Calculated properties

titanium tin selenide TiSnSe₄ in No. 12, +2.4% biaxial strain in (100), no Poisson relaxation
functional: LDA
density of states within about 0.2 eV of the Fermi energy: 0.436 states/eV per atom
strain-induced change in total energy: 10.71 meV per atom
mean in-plane normal stress in the tension-positive convention: 2.966 GPa

WPtAg intermetallic in No. 129, (001) plane strained biaxially by -2.4%
functional: HSE06
density of states within about 0.2 eV of the Fermi energy: 0.393 states/eV per atom
strain-induced change in total energy: 21.52 meV per atom
mean in-plane normal stress in the tension-positive convention: -8.731 GPa

platinum germanide Pt₅Ge in No. 12
functional: HSE06
density of states within about 0.2 eV of the Fermi energy: 0.524 states/eV per atom

tin carbide Sn₅C in No. 156
functional: MS-PBEl
density of states within about 0.2 eV of the Fermi energy: 0.278 states/eV per atom